Sr2InMoO6 in I4/mmm | r²SCAN+U | largest sphere-integrated spin magnetisation: 0.51 μ_B
MnInHfS3 in Cmcm | r2SCAN | largest sphere-integrated spin magnetisation: 3.77 μ_B
AgV2(PO4)3 in R-3c | r²SCAN+U | largest sphere-integrated spin magnetisation: 0.83 μ_B | average spin splitting in the highest 1 eV of occupied states: 0.004 eV | mean spin-splitting energy over the first 1 eV of the unoccupied bands: 0.009 eV | relative energy of the lowest-lying non-altermagnetic spin structure (lowest altermagnet taken as zero): 0.5 meV per magnetic atom
Co3O2F4 in P21/c | r²SCAN+U | largest sphere-integrated spin magnetisation: 2.80 μ_B | average spin splitting in the highest 1 eV of occupied states: 0.036 eV | mean spin-splitting energy over the first 1 eV of the unoccupied bands: 0.024 eV | relative energy of the lowest-lying non-altermagnetic spin structure (lowest altermagnet taken as zero): 12 meV per magnetic atom
Ca6Co2Sn7 in C2/m | r2SCAN | largest sphere-integrated spin magnetisation: 1.64 μ_B
Na2NiZr(P2O7)2 in P1 | r²SCAN+U | largest sphere-integrated spin magnetisation: 1.74 μ_B
Hf2ZrFe4As4 in Pm | r2SCAN | largest sphere-integrated spin magnetisation: 2.59 μ_B
LiCdNp2O8 in Cmm2 | r²SCAN+U | largest sphere-integrated spin magnetisation: 0.90 μ_B
EuPd in Cmcm | r2SCAN | largest sphere-integrated spin magnetisation: 6.79 μ_B
AgPdO(PO4) in P-1 | r2SCAN | largest sphere-integrated spin magnetisation: 0.72 μ_B
La6Ti3S14 in P3 | r2SCAN | largest sphere-integrated spin magnetisation: 1.14 μ_B
YSc2As in Cmcm | r2SCAN | largest sphere-integrated spin magnetisation: 0.41 μ_B | relative energy of the lowest-lying non-altermagnetic spin structure (lowest altermagnet taken as zero): -11 meV per magnetic atom
Ti3In2Al in P4/mmm | r2SCAN | largest sphere-integrated spin magnetisation: 1.06 μ_B
Co2As2O7 (cobalt pyroarsenate) in P1 | r²SCAN+U | largest sphere-integrated spin magnetisation: 2.63 μ_B
CdGaCrO4 in Imma | r²SCAN+U | largest sphere-integrated spin magnetisation: 2.49 μ_B | relative energy of the lowest-lying non-altermagnetic spin structure (lowest altermagnet taken as zero): -12 meV per magnetic atom
C7H5MnNO5 in P21/c | r²SCAN+rVV10 | largest sphere-integrated spin magnetisation: 4.19 μ_B | relative energy of the lowest-lying non-altermagnetic spin structure (lowest altermagnet taken as zero): -0.5 meV per magnetic atom